Computed values

We ran ωB97M-V/SMD//B3LYP-D4 on HF₂⁻-mediated Zr–O bond cleavage in the ZrF₃-OSi(OH)₃ cluster model of zirconium silicate in aqueous solution (3 further explicit waters, etchant at 1 mol/L, a path on which the metal first binds the new group) (remark: this method missed its lab check; includes the metal's uptake of water; the metal may hold too few waters; forms with a further bridge, which can be much lower, were left out) and found that its electronic energy of the third intermediate relative to the separated reactants (with the bond whole and a new group other than water on the metal) is -201.1 kJ/mol, its electronic energy of the fourth transition state relative to the separated reactants (Zr-O breaks) is -179.4 kJ/mol and its electronic energy of the product complex relative to the separated reactants is -206.9 kJ/mol.